[transition-state theory on RPBE//r2SCAN+rVV10] Ge(111):H (1 H per top Ge), etch step (*Ge)SiH2(OH) + HF(g) + H2O(g) → *GeH + H2O(g) + SiH2F(OH)(g) (HF breaking the last Si-Ge back bond, with H2O as the proton's relay), 1.25 nm² slab model (remark: r2SCAN+rVV10 missed its lab check on barriers): log₁₀[k(25 °C)/s⁻¹] for reaction from the adsorbed complex = -8.9, log₁₀[k(250 °C)/s⁻¹] for reaction from the adsorbed complex = -0.8, log₁₀[k(600 °C)/s⁻¹] for reaction from the adsorbed complex = 3.4
[DD-r2SCAN] rutile (titanium dioxide), Ru(Ti) defect, total magnetic moment 3 μB for q = +1 and 2 μB for q = 0, metastable configuration at q = +1 (remark: depends on the cell's size; the host also self-traps holes; such values missed their lab check): FWHM at 0 K of the luminescence from hole capture by a centre of charge 0 = 0.50 eV
[PBEsol ΔSCF on HSE06 geometries] interface model of monoclinic HfO2(001) on a-SiO2, O atom (bonded to 4 Hf at 1.95 to 2.36 Å; 3.0 Å from the defect's centre; 2.7 Å into the monoclinic HfO2 from the interface) at an O vacancy (charge +2; 3.5 Å into the monoclinic HfO2 from the interface) in a stack (remark: atoms' shifts narrowly missed their lab check; one small model of the interface; atoms move off their sites; the defect has rebonded away from its first site): O 1s CLS vs. the average BE in the defect-free m-HfO2 interior = 1.74 eV, O 1s core-level shift in the initial-state approximation, referenced to the average over interior sites of defect-free m-HfO2 = 1.66 eV, O 1s core-level shift due to final-state effects, taking as reference the mean line inside the defect-free monoclinic HfO2 layer = 0.08 eV
[r2SCAN on HSE06 geometries] corundum (alumina), Si(Al)–Zn(Al) pair, charge -1, spin 1/2, about C1 symmetry, nucleus: Zn with 6 O at 1.92 to 2.20 Å, part of the defect, 3.48 Å from the atom with the most spin (remark: this charge is never the stable one): ⁶⁷Zn quadrupolar coupling constant CQ = 17.4 MHz, integrated spin magnetization in the atom's Voronoi volume = 0.004 electrons